When Hf2Pd2InSb (space group I-42d, tetragonal) is calculated with HSE06, the theoretical band gap is 0.55 eV.
We ran GW (G0W0 from HSE06) on SnAs4Te7 (space group P-3m1, trigonal) and found that its theoretical band gap is 0.50 eV.
We ran HSE06 on Pb4Te3I2 (space group C2/m) and found that its theoretical band gap is 1.55 eV.
When Mg2ZnCrN4 (space group I-42m, tetragonal) is calculated with HSE06, the theoretical band gap is 1.91 eV.
We ran HSE06 on HfTi2Ni4Sb4 (space group I-42m) and found that its theoretical band gap is 0.90 eV.
When Co6OF11 (space group C2) is calculated with HSE06, the theoretical band gap is 2.62 eV.
When Mg5(BO3)3F (space group Pnma) is calculated with HSE06, the theoretical band gap is 7.27 eV.
We ran HSE06 on Zn3PI3 (space group Pm, monoclinic) and found that its theoretical band gap is 3.07 eV.